DFT results

Au at the Σ5 (210)[001] symmetric tilt grain boundary in fcc Cu, one solute atom per 0.86 nm² / RPBE (remark: only its sign in r2SCAN was checked against measurements) / Rice-Wang change in work of separation per solute atom, solute at its most stable site on either fracture surface (negative if embrittling) -0.15 eV